Computed values

formula & space group & case & method & remark & result \\
\hline
trigonal ordered Mg$_{0.5}$Zn$_{0.5}$MoP$_{2}$ & P$\bar{3}$m1 & - & MACE-MPA-0 (machine-learned potential) & - & bulk modulus 90 GPa \\
orthorhombic Ta$_{4}$Au & Fmmm & - & MACE-MPA-0 (machine-learned potential) & - & volume 18.2 Å³/atom \\
orthorhombic Ba$_{2}$MnSe$_{4}$ & Fmmm & - & r2SCAN & not the ground state & volume 28.5 Å³/atom \\
orthorhombic Li$_{3}$NpS$_{4}$ & Fmmm & - & PBEsol & - & magnetic moment 0.25 μB/atom \\
4H-Ge & - & [11$\bar{2}$0], [1$\bar{1}$00] shear strain component = +4.5% & SevenNet-l3i5 (machine-learned potential) & - & energy relative to the unstrained cell 3.978 meV/atom; shear stress 1.185 GPa \\
cubic MoO$_{2}$ & Pa$\bar{3}$ & - & optB88-vdW & - & magnetic moment 0.59 μB/atom \\
C4H6I2N2Zn & Cmcm & at 2 GPa & r²SCAN+D3(BJ) & - & lowest optical phonon at the zone centre (negative if imaginary) -223.4 cm⁻¹ \\
hexagonal LiVTe$_{2}$ & P$\bar{6}$m2 & - & PBEsol & - & volume 21.1 Å³/atom \\
trigonal NbWSe$_{2}$Te$_{2}$ & P3m1 & - & r2SCAN & - & computed band gap 0.00 eV \\
tetragonal BSb & P4$_{2}$/mnm & - & r²SCANh & - & computed band gap 1.23 eV \\
Ca3Sn2GeF18 & R32 & on the lattice of Sr3Sn2GeF18 & r2SCAN & - & onset of strong absorption (10 per μm) 7.147 eV; reflectance at 589 nm 2.755 %; refractive index at 589 nm 1.398; extinction coefficient at 589 nm 0.000; refractive index at 193 nm 1.575; extinction coefficient at 193 nm 0.007 \\
YAgO2 & R-3m & - & SevenNet-l3i5 (machine-learned potential) & - & shear modulus (Hill average) 28.63 GPa; Young's modulus (Hill average) 78.76 GPa; elastic constant C11 155.0 GPa; elastic constant C12 59.10 GPa; elastic constant C13 73.56 GPa; elastic constant C33 260.0 GPa \\